First-principles data

amorphous In-Ga-O with In:Ga = 1:5, O atom (bonded to 1 In and 2 Ga; 2.98 Å from the defect) at an O vacancy holding one H (charge +1; as H on metal; the missing O was bonded to 1 In and 2 Ga; nearest metals Ga at 1.6 Å, In at 2.3 Å, Ga at 2.7 Å, Ga at 2.9 Å and Ga at 3.2 Å) by r2SCAN (remark: not checked against measurements; a learned potential made the glass; includes a lasting rearrangement of the glass; without the cell's charged background, about 0.2 eV higher per unit of positive charge; with the core hole its sign may differ) -> initial-state O 1s binding-energy shift (relative to its element's mean in the defect-free film) 0.74 eV, initial-state O 1s binding-energy shift (relative to the same atom without the defect) 0.38 eV
amorphous Ga-Zn oxide (Ga:Zn = 2:1), O atom (bonded to 1 Ga and 2 Zn; 3.60 Å from the defect) at an O vacancy (charge +2; the missing O was bonded to 2 Ga and 1 Zn; nearest metals Zn at 2.2 Å, Ga at 2.9 Å, Ga at 3.4 Å, Ga at 3.4 Å and Zn at 3.4 Å) by r2SCAN (remark: not checked against measurements; a learned potential made the glass; includes a lasting rearrangement of the glass; without the cell's charged background, about 0.2 eV higher per unit of positive charge; with the core hole its sign may differ) -> initial-state O 1s binding-energy shift (relative to its element's mean in the defect-free film) -1.06 eV, initial-state O 1s binding-energy shift (relative to the same atom without the defect) 0.32 eV